Calculated properties

Task: estimate the vdW-DF-cx result for CdAlSbSe (R3m, No. 160).
Answer: formation enthalpy -0.4 eV atom⁻¹

Q: What does HSE06 give for BaLaNSe (Pca2<sub>1</sub>, No. 29)?
A: The formation enthalpy is -1.8 eV atom⁻¹.

Task: estimate the SevenNet-l3i5 (machine-learned potential) result for Zr<sub>2</sub>Fe<sub>3</sub>Ni (R-3m, No. 166) (remark: not the ground state).
Answer: formation enthalpy -0.3 eV atom⁻¹

Q: What does SevenNet-l3i5 (machine-learned potential) give for AlNbO4 (Cmcm)?
A: The formation enthalpy is -2.6 eV atom⁻¹.

Task: estimate the PBEsol result for Cs3TlF6 (I4/mmm).
Answer: formation enthalpy -2.4 eV atom⁻¹

Task: estimate the r2SCAN result for Zn<sub>6</sub>S<sub>2</sub>SeTe<sub>3</sub> (P3m1, No. 156).
Answer: formation enthalpy -0.7 eV atom⁻¹

Task: estimate the PET-OMat-S (machine-learned potential) result for Cs<sub>2</sub>AgBr<sub>7</sub> (I4/mmm, No. 139).
Answer: formation enthalpy -1.0 eV atom⁻¹

Task: estimate the SOGGA result for CoPd<sub>2</sub>Ni<sub>4</sub> (R3m, No. 160) (remark: doubtful: it includes the strain energy of another functional's geometry).
Answer: formation enthalpy 0.1 eV atom⁻¹